a-SiOₓ (x = 1.5, Si44O66 model), reaction Si-O + HCl → Si-Cl + H-O of one molecule with one Si-O bond, attack on Si bonded to 3 O and 1 Si at one representative 1.63 Å bond, leaving O bonded to 2 Si, 146° bond angle at that O / r2SCAN+rVV10 (remark: this method missed its lab check on reaction energies; the glass is a bond-switching model; the attacked bond doesn't fully break) / ΔG_rxn (25 °C, each gas at 1 bar) 1.67 eV / ΔG_rxn (400 °C, each gas at 1 bar) 2.25 eV / ΔG_rxn (900 °C, each gas at 1 bar) 3.00 eV
bare Cu2O(111), surface Cu atom (bonded to O; 1.0 Å below the adsorbate-free surface's top heavy atom; one of 3 alike) beside reacted SiH2(NHtBu)2 (split into C8H21N2Si (on Cu and O) and OH (with O from the slab, with no bond to the surface)), coverage 0.81 per nm² / HSE06 ΔSCF on r2SCAN+rVV10 geometries (remark: its lab check passed, but had no case like this; another termination may be more stable; the surface is metastable, as it has a lower form; includes a rearrangement of the slab; its calibration, in a metal, may not carry over; other products may be lower; less sure for a transition metal in a compound) / Cu 2p3/2 BE (vs. E_vac of the adsorbate-free surface, one-point calibration to experiment) 937.69 eV
amorphous Ga-Zn oxide (Ga:Zn = 1:2), O atom (bonded to 4 Zn at 1.93 to 1.99 Å), defect-free, quenched sample 3 / r²SCAN (remark: such values missed their lab check; a learned potential made the glass) / ¹⁷O quadrupole coupling constant (C_Q) -2.22 MHz / EFG asymmetry parameter η 0.83
rutile (TiO2), Ti vacancy defect, total spin moment of 1 μB in the -3 charge state and 0 μB in the -4 charge state / r²SCAN (remark: one charge is never the lowest (negative U); one charge would lose its carrier to a band; depends on the cell's size; the host itself traps this carrier about as well; this method missed its lab check) / (4−/3−) level relative to the valence band maximum -0.36 eV / (4−/3−) level's depth below the conduction band minimum 2.58 eV
cubic BAs (F-43m), C on As's site next to Si on B's site, charge 0, C3v symmetry, local vibrational mode: the 8th highest of 9, 2-fold degenerate, in a phonon gap / r²SCAN (remark: its lab check passed, but had no case like this) / mode frequency (harmonic) 417 cm^-1 / ω_harm (¹²C → ¹³C at the defect's C) 413 cm^-1 / harmonic LVM frequency ω with ³⁰Si instead of ²⁸Si as the defect Si atom 413 cm^-1
unsupported 6-cation-layer (111) slab cleaved from ferroelectric o-Hf0.5Zr0.5O2 (Pca21), polar axis c, Hf and Zr in alternate planes, with 1 × (OH⁻ added on the positive face and H⁺ added on the negative face), doped with 2 La for Hf and 1 O vacancy per 45 Å² cell, dopants in the middle layers / r2SCAN+rVV10 (remark: not checked against measurements; the doped film is only metastable) / mean bond-vector displacement upon doping in cation plane 1, counted from the positive polarization face 0.03 Å / mean bond-vector displacement upon doping in cation plane 2, counted from the positive polarization face 0.14 Å / mean bond-vector displacement upon doping in cation plane 3, counted from the positive polarization face 0.63 Å / mean bond-vector displacement upon doping in cation plane 4, counted from the positive polarization face 0.74 Å / mean bond-vector displacement upon doping in cation plane 5, counted from the positive polarization face 0.28 Å / mean bond-vector displacement upon doping in cation plane 6, counted from the positive polarization face 0.10 Å
TaC (Fm-3m), freestanding 0.63 nm (110) film, 4-atomic-layer-thick film / r²SCAN / separation of atomic planes 1 and 2 from the top after relaxation 1.417 Å / separation of atomic planes 2 and 3 from the top after relaxation 1.709 Å / separation of atomic planes 3 and 4 from the top after relaxation 1.417 Å
α-quartz SiO2, F dopant on an O site neighboring a C dopant on an O site, total spin moment of 0 μB in the +3 charge state and 1 μB in the +2 charge state / r²SCAN (remark: one charge is never the lowest (negative U); the pair isn't bound at some charges; an unsure charge correction; such barriers missed their lab check, and real ones can be far lower) / classical hole trapping barrier from configuration-coordinate potential energy curves, defect charge +2 before capture 0.24 eV / hole capture barrier from Marcus theory (initial charge state +2) 0.23 eV
surface reaction CH3OH(ads) → CH3O(ads) + H(ads) on Cp-covered Mo(321) (2.4 Cp nm⁻²), 1.67 nm² surface supercell / rev-vdW-DF2 (remark: this method missed its lab check on clean surfaces' barriers; the layer has a lower arrangement that the search missed; the clean surface's cell may differ in width) / E_TS(covered) − E_TS(clean), both relative to the gas phase 0.35 eV
a-In–Ga–Zn–O with cation ratio In:Ga:Zn = 3:1:1, Zn atom (bonded to 4 O; 3.75 Å from the defect) at interstitial H (charge -1; as a hydroxyl; nearest metals In at 2.3 Å, Zn at 2.3 Å, Zn at 2.6 Å, In at 2.7 Å and In at 2.8 Å) / r²SCAN (remark: such values missed their lab check; a learned potential made the glass; it may ionize in a larger cell; metals trap two of the electrons, and in HSE06 such forms are almost never as stable as charge +1) / ⁶⁷Zn quadrupole coupling constant (C_Q) -18.0 MHz / EFG asymmetry parameter η 0.50
amorphous In-Ga-O with In:Ga = 3:1, O atom (neighbours In at 2.06 Å (which has 6 O), In at 2.11 Å (6 O), In at 2.13 Å (6 O); 3.42 Å from the defect) at an O vacancy with one H 2.3 Å away (charge -1; as H on metal; the missing O was bonded to 3 In; the metals nearest to the vacant site are In at 1.3 Å, In at 2.0 Å, In at 2.5 Å, In at 3.7 Å and In at 3.8 Å) / r2SCAN ΔSCF (remark: not checked against measurements; a learned potential made the glass; the structure isn't a minimum in HSE06; it may ionize in a larger cell; metals trap two of the electrons, and in HSE06 such forms are almost never as stable as charge +1; without the cell's charged background, about 0.2 eV higher per unit of positive charge) / ΔBE(O 1s) relative to the O mean in the defect-free film -0.72 eV
(110) face of bare tantalum, ordered monolayer of the carboxylic acid C13H10O2 (R-COOH → RCOO* + ½ H2, R = biphenyl-4-yl), grafting density 4.35 molecules/nm², 2 per simulation cell / optB88-vdW on rev-vdW-DF2 geometries (remark: this kind of calculation missed its lab check; such changes were mostly too negative; noisy by about 0.05 eV; a carboxylate has bent over, and binds through its carbon too) / work function difference (coated minus uncoated) -1.15 eV